Task: estimate the LAK on r²SCAN geometries result for an In atom (bonded to 6 O; to 5 O without the defect; 2.52 Å from the defect) at interstitial H (charge -1; as a hydroxyl; nearest metals In at 2.5 Å, In at 2.5 Å, Ga at 2.5 Å, Ga at 2.6 Å and In at 2.6 Å) in amorphous In-Ga oxide (In:Ga = 1:2) (remark: such values missed their lab check, which had only other elements; a learned potential made the glass; metals trap two of the electrons, and in HSE06 such forms are almost never as stable as charge +1; the sign means little, as η is near 1).
Answer: ¹¹⁵In C_Q 174 MHz

Q: What does DFT-HSE06 give for a Ga atom (bonded to 1 H at 1.58 Å and 3 O at 1.88 to 1.93 Å; bonded to the added H; 0.2 Å into the β-Ga2O3 from the interface) at interstitial H (charge -1; 1.1 Å into the amorphous Al2O3 from the interface) in a stack of a-Al2O3/β-Ga2O3(-201) (remark: one small model of the interface; the glass has partly ordered)?
A: The q_IAO(Ga) in the ground state is 0.95 e.